Calculated properties

| Crystal | Case | Theory | Remark | ΔG(lower → upper point) at T = 25 °C using the barrier-determining pair from ωB97M-V [kJ mol⁻¹] |
|---|---|---|---|---|
| HF/H3PO4-induced Si–N scission in Si(CH3)(NH2)2-NHSiH3 (a cluster mimicking SiCN) in aqueous medium | associative route in 1 M pre-associated etchant with 3 extra explicit solvent waters | B3LYP-D4/C-PCM | this method missed its lab check; probably overstates the barrier, as another protonated group would leave first; another of the molecules may react from a side branch more easily; ωB97M-V's Si-N barriers are far below those from measured etch rates | 43.3 |
| NH2O⁻-induced Si–H bond rupture in Si(SiH3)F2-H (a molecular model of silicon) in aqueous media | extra explicit waters: 3, etchant: 1 M, mechanism: associative | B3LYP-D4/C-PCM | this method missed its lab check | 71.7 |
| Si-Si bond cleavage in Si(SiH3)(OH)2-SiH3 (a cluster model of silicon) by OH⁻ in aqueous solution | extra explicit waters: 2, etchant: 1 M, mechanism: associative | B3LYP-D4/C-PCM | this method missed its lab check | 58.8 |
| aqueous Si–N bond cleavage in Si(NH2)3-N(SiH3)2 (Si3N4 cluster model) by H2O with the assistance of H2SO4 | associative route in 1 M pre-associated etchant with 3 extra explicit solvent waters | B3LYP-D4/C-PCM | this method missed its lab check; probably overstates the barrier, as another protonated group would leave first; a lower path may exist; ωB97M-V's Si-N barriers are far below those from measured etch rates | 60.7 |
| aqueous Ge-O scission with the HF/H3O⁺ pair as the etchant (GeH(SiH3)2-OH cluster for SiGe) | associative route in 1 M pre-associated etchant with 3 extra explicit solvent waters | B3LYP-D4/C-PCM | this method missed its lab check; rough, as its top isn't a saddle | 14.7 |
| Si-Si bond cleavage in Si(SiH3)2(OH)-SiH3 (a cluster model of silicon) by OH⁻ in aqueous solution | no added explicit water, 1 mol L⁻¹ etchant, associative reaction path | B3LYP-D4/C-PCM | this method missed its lab check; with so few waters the barrier may be far off | 70.6 |
| the aqueous cleavage of the Si-Si bond of SiH(NH2)2-SiH3 (a cluster model of silicon-rich nitride) by F⁻ | 3 further explicit waters, etchant at 1 mol/L, associative path | B3LYP-D4/C-PCM | this method missed its lab check | 68.0 |
| water-phase oxidation of Si-H in the SiGe model cluster SiH2(GeH3)-H by H2O2 with HF | 3 extra waters included explicitly, relative to the preassociated etchant at 1 M, multistep oxidation path | B3LYP-D4/C-PCM | this method missed its lab check | 129.5 |
| the aqueous cleavage of the Si-Si bond of SiH(SiH3)2-SiH3 (a cluster model of silicon) by HF | 6 further explicit waters, etchant at 1 mol/L, direct path with no adduct | B3LYP-D4/C-PCM | this method missed its lab check | 141.0 |
| aqueous cleavage of the Si-O bond of Si(OH)3-OAl(OH)3⁻ (a cluster model of a silicate of Al) by water (helped by H3PO4) | extra explicit waters: 3, etchant: 1 M, mechanism: associative | B3LYP-D4/C-PCM | this method missed its lab check; the metal has fewer neighbors than in many solids, so may react far more easily than its film; the metal may hold too few waters; forms with a further bridge, which can be much lower, were left out | 77.0 |
| hydrolytic cleavage of the silicon–oxygen bond of the low-k organosilicate model compound Si(CH3)(OH)2-OSiH3 by H3O⁺ in aqueous acid | extra explicit waters: 6, etchant: 1 M, mechanism: associative | B3LYP-D4/C-PCM | this method missed its lab check; probably too high, as the hydronium must stay beside the bond | 83.3 |
| reaction SiF3-OTi(OH)3 + H3PO4 (aqueous Si–O cleavage, Ti silicate cluster model) | extra explicit waters: 3, etchant: 1 M, mechanism: associative | B3LYP-D4/C-PCM | this method missed its lab check; the vibrations don't confirm a saddle; the metal has fewer neighbors than in many solids, so may react far more easily than its film; the metal may hold too few waters; forms with a further bridge, which can be much lower, were left out | 50.0 |